Simulation summary

PdBi2 in Pa-3
functional: DFT-PBEsol
formation energy: -0.21 eV per atom

Ca3Mg3La4 in P2/m
functional: DFT-r2SCAN
remark: doubtful
formation energy: -0.03 eV per atom